{"formula": "bare Ni(111)", "case": "ordered monolayer of the sulfonic acid C4H10O3S (R-SO3H → RSO3* + ½ H2, R = butyl), 3.85 molecules per nm², 1 per cell", "xc": "rev-vdW-DF2", "remark": "this kind of calculation missed its lab check; such tilts were far too large", "tilt of the tails from the surface normal [degrees]": 44}
{"formula": "(01-12) GaF3 at the fivefold site", "case": "ligand transfer F* + Zn(CH3)2 → CH3* + ZnF(CH3), which hands CH3 to a top Ga atom (originally bonded to 5 F), surface area of 2.01 nm² per cell", "xc": "r²SCAN+rVV10", "C-Ga distance at the transition state (a bond that the reaction forms) [Å]": 2.64, "Zn-F distance at the transition state (a bond that the reaction forms) [Å]": 3.04, "Zn-C distance at the transition state (a bond that the reaction breaks) [Å]": 1.95, "lower bound on the transition state's imaginary frequency [cm-1]": 63}
{"formula": "amorphous Ga2O3", "case": "O atom (bonded to 3 Ga; 2.78 Å from the defect) at interstitial H (charge -1; as a hydroxyl; nearest metals Ga at 2.4 Å, Ga at 2.5 Å, Ga at 2.7 Å, Ga at 2.7 Å and Ga at 2.8 Å)", "xc": "r²SCAN", "remark": "not checked against measurements; a learned potential made the glass; metals trap two of the electrons; without the cell's charged background, about 0.2 eV higher per unit of positive charge; with the core hole its sign may differ", "initial-state O 1s binding-energy shift (relative to its element's mean in the defect-free film) [eV]": 0.38, "initial-state O 1s binding-energy shift (relative to the same atom without the defect) [eV]": -0.09}
{"formula": "wurtzite AlN", "sg": "P63mc", "case": "Sc on Al's site next to Zr on Al's site, in its lowest form at each charge", "xc": "DD-r²SCAN", "remark": "not checked against measurements", "relaxation volume (charge -1, Fermi level at the valence band top) [Å³]": 17.7, "relaxation volume (charge -1, Fermi level at the conduction band bottom) [Å³]": 10.7, "slope of the formation energy with tensile biaxial strain in the (001) plane (charge -1, Fermi level at the valence band top) [meV/%]": -644, "slope of the formation energy with tensile strain under uniaxial stress along [100] (charge -1, Fermi level at the valence band top, minimum over orientations) [meV/%]": -232, "slope of the formation energy with tensile strain under uniaxial stress along [100] (charge -1, Fermi level at the valence band top, maximum over orientations) [meV/%]": -228}
{"formula": "interstitial Cu near the interface of amorphous Al2O3 on amorphous InGa3Zn2O8", "case": "1.0 Å into the amorphous InGa3Zn2O8 from interface 2, bonded to 4 O at charge +3, bonded to 2 O at charge +1", "xc": "HSE", "remark": "one site in one model; the defect moves or rebonds away from this site; this method missed its lab check", "isotropic Cu-63 hyperfine coupling of the atom with the most spin (charge state +2) [MHz]": -398.3}
{"formula": "mixed Br/F-terminated Si(100)-(2×1), made from the one-Br-per-dimer-atom surface by replacing 3.4 Br per nm² with F", "case": "removal of one surface atom as SiF4(g), surface area of 1.18 nm² per cell", "xc": "r²SCAN+rVV10", "remark": "not checked against measurements; an upper bound", "removal energy (at the easiest site found, with any ligands taken from the surface) [eV]": 4.53}
{"formula": "H2O2* → OOH* + H* on Rh(111) precovered with 3.0 PF3/nm²", "case": "in-plane cell area 1.01 nm²", "xc": "r²SCAN+rVV10//rev-vdW-DF2", "remark": "the same calculation in rev-vdW-DF2 missed its lab check on clean surfaces' barriers; only an estimate, as no saddle converged; the slab's lower magnetic state isn't used; the clean surface's value is doubtful; further bonds break past the saddle", "energy of the transition state less that on the clean surface, both relative to the gas [eV]": -0.04}
{"formula": "gas-phase dissociation MnCp(CO)2(CNMe)⁺ → MnCp(CO)(CNMe)⁺ + CO", "case": "CNMe: methyl isocyanide", "xc": "ωB97M-V//ωB97X-D3(BJ)", "remark": "not checked against measurements; far from the other functionals; the double hybrid and the other functionals disagree; a ground state's spin is unsure", "dissociation energy at 0 K [eV]": 0.88}
{"formula": "Si2H6* → SiH3SiH2* + H* over RuSi(110) in the CsCl structure type, Ru/Si-terminated, carrying 3.1 PF3/nm²", "case": "in-plane cell area 0.97 nm²", "xc": "rev-vdW-DF2", "remark": "this method missed its lab check on clean surfaces' barriers; an adsorbate has partly split", "reverse activation barrier from the separately adsorbed products [eV]": 0.93}
{"formula": "the reaction CH3CH(CH3)OH* → CH3CH(CH3)O* + H* on Mo(110) precovered with 1.7 C6H6 per nm²", "case": "1.75 nm² cell", "xc": "optB88-vdW//rev-vdW-DF2", "remark": "the same calculation in rev-vdW-DF2 missed its lab check on clean surfaces' barriers; the clean surface's cell may differ in width", "energy of the transition state less that on the clean surface, both relative to the gas [eV]": 0.05}
{"formula": "the aqueous oxidation of the Ge-Si bond of Ge(OH)2-Si on an edge of a ten-atom cage cut from silicon and capped with H, as on a (100) face, with Si elsewhere (a cluster model of SiGe) by HO2⁻", "case": "3 further explicit waters, etchant at 1 mol/L, multistep oxidation", "xc": "r²SCAN-D4/SMD//B3LYP-D4", "remark": "this method missed its lab check; the change with temperature is unreliable; ωB97M-V's barriers for Ge and SiGe are far above those from measured etch rates", "log10 of the Eyring rate per bond in s⁻¹ (80 °C, 1 mol/L of etchant)": 8.2}
{"formula": "amorphous indium gallium oxide with an atomic In:Ga ratio of 1:5", "case": "O atom (of a hydroxyl; neighbours Ga at 2.00 Å (which has 5 O), In at 2.23 Å (6 O), Ga at 2.26 Å (6 O); H at 0.981 Å; 0.98 Å from the defect) at interstitial H (charge +1; as a hydroxyl; nearest metals Ga at 2.4 Å, Ga at 2.6 Å, Ga at 2.7 Å, In at 2.8 Å and In at 2.9 Å), broadened by 1 eV, energy scale aligned to the experimental peak of ZnO", "xc": "LAK with a full core hole on r²SCAN geometries", "remark": "such values missed their lab check; a learned potential made the glass", "onset of the O K-edge absorption (where the cross-section reaches 0.25 Mb) [eV]": 533.83, "centroid of the O K-edge absorption (over 528 to 548 eV) [eV]": 539.55, "peak energy of the O K-edge absorption (1st of 2 peaks) [eV]": 536.0, "peak energy of the O K-edge absorption (2nd of 2 peaks) [eV]": 539.2}
{"formula": "4H-SiC", "case": "vanadium dopant on a Si site adjacent to a Sc dopant on a Si site, 4H polytype, charge +1, spin 1/2, on the quasi-cubic site of Si and the quasi-cubic site of Si, about C1 symmetry, nucleus: Si with 4 C at 1.86 to 1.88 Å, 1.86 Å from the atom with the most spin", "xc": "DD-PBE0 on HSE06 geometries", "remark": "the isotropic part lacks core polarization", "isotropic ²⁹Si hyperfine coupling a [MHz]": 25.7, "axial ²⁹Si hyperfine coupling b (A∥ = a + 2b) [MHz]": -1.02}
{"formula": "Al2 Pt1", "sg": "Fm-3m, no. 225", "case": "free-standing wire, 0.46 nm across and running along [110],, 4 atoms per unit cell, composition Al3Pt, T = 300 K, transport along the wire axis", "xc": "PBEsol + non-self-consistent spin-orbit coupling on rescaled r²SCAN geometries", "remark": "not checked against measurements", "ballistic conductance (Fermi level shifted by -0.2 eV) [G₀]": 2.39, "ballistic conductance (Fermi level shifted by -0.1 eV) [G₀]": 3.12, "ballistic conductance (Fermi level shifted by +0.1 eV) [G₀]": 3.25, "ballistic conductance (Fermi level shifted by +0.2 eV) [G₀]": 2.36}
{"formula": "OH-terminated amorphous SiO2 (4.1 OH nm⁻²)", "case": "surface O atom (bonded to Si, and to Ta of the adsorbate; accepting an H bond from O; 0.2 Å below the adsorbate-free surface's top heavy atom; one of 2 alike) beside the adsorbed product of the step O-H* + O-Ta(NMe2)4* → (O)2Ta(NMe2)3* + HNMe2 (earlier: Ta(NMe2)5 binds at O-H and loses NMe2 as HNMe2), 0.69 nm⁻² coverage", "xc": "r²SCAN+rVV10", "remark": "one small patch, and a learned potential made the glass; the surface is metastable, as it has a lower form; the product may have lower forms", "bond length O-Si [Å]": 1.59, "bond length O-Ta (to the adsorbate) [Å]": 2.10, "hydrogen-bond length from H to its acceptor (accepted from O) [Å]": 1.82}
{"formula": "Si-terminated bare CoSi2(111) surface (outermost trilayer Si-Co-Si)", "case": "intact adsorbed TaF5, 0.91 nm⁻² coverage", "xc": "r²SCAN on r²SCAN+rVV10 geometries", "remark": "partly dissociated, with a bond stretched by over 18%", "work function with the adsorbate [eV]": 5.47}
{"formula": "N1 Ti2", "sg": "P42/mnm, no. 136", "case": "Re diffusing by the vacancy mechanism, substitutional on the Ti site, paired with V_Ti", "xc": "PBEsol on r²SCAN geometries", "remark": "not checked against measurements", "solute-vacancy binding energy (positive if they attract) [eV]": 0.37}
{"formula": "reaction Al(N(CH3)2)2(Cp)* → Al(N(CH3)2)2* + (Cp)* on Al/Cu-terminated θ-CuAl2(101)", "xc": "rev-vdW-DF2", "remark": "this method puts whole depositions too far uphill; the surface itself rearranges", "reaction energy (each species adsorbed separately) [eV]": 0.05}
{"formula": "glassy CaMgSi2O6", "case": "one N2 molecule, at one cell's bottleneck, in a ring of 2 Mg, 4 Si and 6 O atoms, centred 1.74 Å from the nearest atom of the undisturbed glass, closest contact N to Mg 2.38 Å", "xc": "transition-state theory on r²SCAN+rVV10", "remark": "not checked against measurements; a learned potential made the glass; bonds of the glass change; uncertain by an order of magnitude or more; a real film may be far more permeable", "log10 of the permeability in mol/(m s Pa) (that cell's, dilute gas, 25 °C)": -48.8, "log10 of the permeability in mol/(m s Pa) (that cell's, dilute gas, 200 °C)": -36.4, "log10 of the permeability in mol/(m s Pa) (that cell's, dilute gas, 400 °C)": -30.1, "log10 of the permeability in mol/(m s Pa) (that cell's, dilute gas, 900 °C)": -23.6}
{"formula": "antipolar Pbca-HfO2 with 3.12% of the host cations replaced by magnesium and 6.25% by tantalum", "case": "fully relaxed, single Hf29Ta2MgO64 SQS", "xc": "r²SCAN+rVV10", "volume per cation site [Å³]": 32.66}
{"formula": "amorphous indium gallium zinc oxide with an atomic ratio of In:Ga:Zn = 5:1:6", "case": "Ga atom (neighbours O at 1.85, 1.87 and 1.90 Å; nearest metal Zn at 2.78 Å; 1.83 Å from the defect) with the most spin in its sphere at an O vacancy holding one H (charge 0; as H on metal; the missing O was bonded to 1 In, 1 Ga and 1 Zn; nearest metals Zn at 1.7 Å, Ga at 1.8 Å, In at 2.3 Å, Zn at 3.4 Å and Zn at 3.5 Å)", "xc": "r²SCAN", "remark": "a learned potential made the glass; it may ionize in a larger cell; this form is never the stable one in HSE06", "net s spin on the atom (in its PAW sphere) [electrons]": 0.090, "net p spin on the atom (in its PAW sphere) [electrons]": 0.103, "net d spin on the atom (in its PAW sphere) [electrons]": 0.008}
{"formula": "cleavage of the Si-N bond in Si(NH2)(OH)2-NHSiH3 (Si3N4 cluster model) by aqueous F⁻ in the presence of NH4⁺", "case": "3 additional explicit water molecules, 1 M preassociated etchant, associative pathway", "xc": "B3LYP-D4/C-PCM", "remark": "this method missed its lab check; probably overstates the barrier, as another protonated group would leave first; ωB97M-V's Si-N barriers are far below those from measured etch rates", "Gibbs energy rise at 25 °C (between the two points that set ωB97M-V's barrier) [kJ/mol]": 56.6}
{"formula": "EtCpH adsorbed on Al/Ru-terminated RuAl(110)", "case": "EtCpH: 1-ethylcyclopentadiene", "xc": "rev-vdW-DF2", "remark": "this method missed its lab check", "adsorption energy (negative if bound) [eV]": -2.18, "formation energy (against CH4(g) and H2(g)) [eV]": 4.93}
{"formula": "fluorinated monoclinic HfO2(-111), with 18.3 F per nm²", "case": "N atom (bonded to 2 C and Ta, and to Hf of the surface; N-C 1.49 Å, N-Ta 2.08 Å, N-surface Hf 2.36 Å) of intact adsorbed Ta(NMe2)5, coverage 0.76 per nm²", "xc": "PBEsol ΔSCF on r²SCAN+rVV10 geometries", "remark": "not checked against measurements; the surface is metastable, as it has a lower form; a bond of the surface opens", "core-level N 1s binding-energy shift (relative to N bonded to 2 C and Ta in gaseous Ta(NMe2)5, a mean over 5 such atoms) [eV]": 3.35}
{"formula": "Ag3 Sn1", "sg": "Pmmn, no. 59", "case": "D0ₐ-type (b < c < a), uniaxial tensile stress along [001]", "xc": "r²SCAN", "remark": "not checked against measurements; approximate; only a few wavevectors were tested", "true stress at the first instability (an elastic one) [GPa]": 4.78, "engineering tensile strain at the first instability [%]": 16.4}
{"formula": "Si dangling bond backed by two C and one N near the nitrided SiO2/4H-SiC(11-20) interface", "case": "0.6 Å into the 4H-SiC from interface 1, total charge 0, reaction: Si-H + NH3 → Si-NH2 + H2", "xc": "r²SCAN+rVV10 + transition-state theory with a kT/h prefactor", "remark": "one path at one site in one model; the bonds that change differ from those named; not checked against measurements", "log10 of the zero-point-corrected forward rate per second (at 125 °C)": 2.0, "log10 of the zero-point-corrected forward rate per second (at 400 °C)": 6.7, "log10 of the zero-point-corrected reverse rate per second (at 125 °C)": -8.9, "log10 of the zero-point-corrected reverse rate per second (at 400 °C)": 0.2}
{"formula": "SiO2 layer on the (110) surface of silicon", "case": "O atom (bonded to 2 Si at 1.60 to 1.72 Å with an angle of 138°; 3.4 Å from the defect's centre; 0.1 Å into the amorphous SiO2 from the interface) at interstitial H (charge -1; 2.6 Å into the Si from the interface) in a stack", "xc": "PBEsol ΔSCF on HSE06 geometries", "remark": "atoms' shifts narrowly missed their lab check; one small model of the interface", "core-level O 1s binding-energy shift (relative to the mean line inside the amorphous SiO2 without the defect) [eV]": -2.15, "initial-state part of the O 1s shift (relative to the mean line inside the amorphous SiO2 without the defect) [eV]": -0.93, "final-state (screening) part of the O 1s shift (relative to the mean line inside the amorphous SiO2 without the defect) [eV]": -1.22}
{"formula": "intermediate of the gas-phase reaction Si(OCH3)3(CH2CH2CH3) + cyclo[NHSiH2NHSiH2] → Si(OCH3)2(CH2CH2CH3)(NHSiH2NHSiH2OCH3)", "case": "singlet, with both the old and the new bonds; second reactant: a molecular model of a silazane ring of two Si; surface modeled: silicon nitride", "xc": "PBE0-D3(BJ)//ωB97X-D3(BJ)", "remark": "not checked against measurements; a structure keeps a stray imaginary mode", "enthalpy at 298 K relative to the separated reactants [kJ/mol]": 6.6}
{"formula": "a single Sn adatom on bare β-Mo2N(001)", "xc": "rev-vdW-DF2", "distance to the nearest N atom (at the easiest hop's saddle) [Å]": 2.49, "height above the clean surface's outermost atom (at the easiest hop's saddle) [Å]": 1.99, "Bader charge (at the easiest hop's saddle) [e]": 0.15, "magnitude of its Hirshfeld spin moment (at the easiest hop's saddle) [μB]": 0.00}
{"formula": "bare α-Al2O3(0001)", "case": "O atom (bonded to C, and to Al of the surface; O-C 1.17 Å, O-surface Al 2.05 Å; one of 2 alike) of intact adsorbed dicobalt hexacarbonyl tert-butylacetylene, coverage 0.73 per nm²", "xc": "HSE06 ΔSCF on r²SCAN+rVV10 geometries", "remark": "not checked against measurements; a bond of the surface opens; less sure, as electrons probably drifted into a level that the hole pulls down", "core-level O 1s binding-energy shift (relative to O bonded to C in gaseous CCTBA) [eV]": 0.16}
{"formula": "reaction SiH3Cl* → SiH3* + Cl* on Si-terminated PtSi(011) (axes b < a < c) precovered with 3.8 CH2CHCH2 per nm²", "case": "in-plane cell area 1.58 nm²", "xc": "rev-vdW-DF2", "remark": "not checked against measurements", "reaction energy (each species adsorbed separately) [eV]": -0.72}
{"formula": "V_O with added N near the a-SiO2/a-InGaZnO4 interface", "case": "6.3 Å into the a-InGaZnO4 from interface 2", "xc": "HSE", "remark": "one site in one model; a metastable level; the glass itself may hold the carrier; includes a wider rearrangement of the stack; this method missed its lab check", "transition level above valence band of amorphous InGaZnO4 (+2/+1) [eV]": 2.39}